Calculated properties

Cu4P3S4 (P-1)
functional: r2SCAN
longest distance from Cu to its first shell of neighbours: 2.922 Å